monoclinic Hg4 S3 Se1 [Cm, No. 8]
functional: r2SCAN
elastic Debye temperature: 152.4 K

Ba2Pd2Se3S [Pm]
functional: r2SCAN
elastic Debye temperature: 192.8 K

trigonal Co2 Li9 Mg1 O3 [P-3m1, No. 164]
functional: PET-OMat-S (machine-learned potential)
elastic Debye temperature: 466.7 K

monoclinic O12 Ta2 Y5 [C2/m, No. 12]
functional: MACE-MPA-0 (machine-learned potential)
elastic Debye temperature: 434.6 K

LaPtPd4 [Cmmm]
functional: PBEsol
elastic Debye temperature: 293.1 K

orthorhombic Au3 La3 Mg2 Sn1 [Amm2, No. 38]
functional: PBEsol
elastic Debye temperature: 207.4 K

monoclinic Co8 Fe3 Pd2 [C2/m, No. 12]
functional: EAM (force field)
elastic Debye temperature: 340.7 K

orthorhombic PtSi
functional: r2SCAN
elastic Debye temperature: 336.1 K